Computed values

HSE06+D3 gives chalcopyrite BeSiAs2 a formation energy of -0.28 eV/atom.

DFT (r2SCAN) predicts that hexagonal Rh [P63/mmc] has a formation energy of 0.01 eV/atom.

r²SCAN+rVV10 predicts that rhombohedral NiW4Si8P16 [R3m] (spin-restricted) has a formation energy of -0.28 eV/atom.

DFT (r2SCAN) gives NaLa12Sn2VO24 [R3] a formation energy of -3.23 eV/atom.

DFT (r2SCAN) gives monoclinic Sc6C3N10 [C2/m] a formation energy of -1.36 eV/atom.

r²SCAN+rVV10 gives cubic BiTlCs2Te3 [P213] a formation energy of -0.77 eV/atom.

rev-vdW-DF2 predicts that PdSiSe3 [P4212] has a formation energy of -0.33 eV/atom.

r²SCAN+rVV10 predicts that HgCd4S5 [R3m] has a formation energy of -0.67 eV/atom.

DFT (PBEsol) predicts that monoclinic Ti3CsO6 [C2/m] has a formation energy of -2.94 eV/atom.

DFT (r2SCAN) predicts that Cr3TeSe3 [P63/m] has a formation energy of -0.63 eV/atom.

DFT (r2SCAN) gives monoclinic WZrTeO8 [P2] a formation energy of -2.09 eV/atom.

r²SCAN+rVV10 predicts that LiBiS2 [I41/amd] has a formation energy of -0.85 eV/atom.

r²SCAN+rVV10 gives triclinic Ni24Ge7S6 [P1] a formation energy of -0.31 eV/atom.

DFT (r2SCAN) gives orthorhombic AlCo2B2 [Cmmm] a formation energy of -0.26 eV/atom.

r²SCAN+rVV10 gives KBa3InAs2Te2 [P2/m] a formation energy of -1.39 eV/atom.

DFT (r2SCAN) predicts that orthorhombic NbMg2Li3O6 [Fddd] has a formation energy of -2.75 eV/atom.

r²SCAN+rVV10 gives hexagonal Th2CsAs2P [P63mc] a formation energy of -1.33 eV/atom.

r²SCAN+rVV10 predicts that cubic VLi3Se4 [P-43m] has a formation energy of -1.06 eV/atom.

DFT (r2SCAN) predicts that triclinic Au2Na8Te5Cl30 [P-1] has a formation energy of -1.15 eV/atom.

DFT (r2SCAN) gives Ho2ScHfRe6Ir2 [P3m1] a formation energy of -0.51 eV/atom.

HSEsol gives triclinic Zn8Mg3TlTe12 [P1] a formation energy of -0.62 eV/atom.

r²SCAN+rVV10 predicts that triclinic Nb3VO22S4 [P1] has a formation energy of -2.03 eV/atom.

r²SCAN+rVV10 gives alpha-VO(SO4) [P4/n] a formation energy of -1.96 eV/atom. Measurements on VO(SO4) (phase not stated) find a formation enthalpy of -312.5 kcal/mol (298 K).

r²SCAN+rVV10 predicts that rhombohedral Bi6TeO12 [R-3] has a formation energy of -1.34 eV/atom.

DFT (r2SCAN) gives tetragonal Sc2Cu2Sr3O5Te2 [I4/mmm] a formation energy of -2.54 eV/atom.

r²SCAN+rVV10 predicts that hexagonal GaSrSbO [P63mc] has a formation energy of -1.67 eV/atom.

hybrid DFT (HSE06) gives monoclinic NbTa2AlBa3O12 [C2/m] a formation energy of -3.01 eV/atom.

DFT (r2SCAN) predicts that trigonal Dy5MoB6O18 [P-3] has a formation energy of -3.16 eV/atom.

DFT (r2SCAN) predicts that CuAl3PN5 [C2221] has a formation energy of -1.11 eV/atom.

DFT (r2SCAN) gives monoclinic In3Ti9O2 [C2/m] a formation energy of -0.97 eV/atom.

DFT (r2SCAN) predicts that tetragonal Pt2CoLi [P4/mmm] has a formation energy of -0.32 eV/atom.

r²SCAN+rVV10 predicts that trigonal Zr2InCBi [P-3m1] has a formation energy of -0.67 eV/atom.